| Formula | System | Theory | Remark | Result |
|---|---|---|---|---|
| a free-standing (111) film of 5 cation layers cut from polar orthorhombic (Pca21) ZrO2 | polar axis c, bare | r2SCAN+rVV10 | not checked against measurements | polar displacement in the film's middle as a share of the bulk's (along the bulk's direction) 77 %; polar displacement of the cations relative to the anions in the film's middle (in-plane magnitude) 0.223 Å; polar displacement of the cations relative to the anions in the film's middle (toward the positive face) 0.070 Å |
| a free-standing (001) film of 6 cation layers cut from polar orthorhombic (Pca21) Hf0.5Zr0.5O2 | polar axis c, Hf and Zr in alternate planes, 1×2 cell, with 1 × (F⁻ added on the positive face and O replaced by F on the negative face) per 53 Å² cell | r2SCAN+rVV10 | not checked against measurements | polar displacement in the film's middle as a share of the bulk's (along the bulk's direction) 65 %; polar displacement of the cations relative to the anions in the film's middle (in-plane magnitude) 0.038 Å; polar displacement of the cations relative to the anions in the film's middle (toward the positive face) 0.188 Å |
| unsupported 12-cation-layer (110) slab cleaved from ferroelectric o-HfO2 (Pca21) | polar along c, both faces bare | r2SCAN+rVV10 | not checked against measurements | polar displacement in the film's middle as a share of the bulk's (along the bulk's direction) 100 %; polar displacement of the cations relative to the anions in the film's middle (in-plane magnitude) 0.287 Å; polar displacement of the cations relative to the anions in the film's middle (out-of-plane magnitude) 0.000 Å |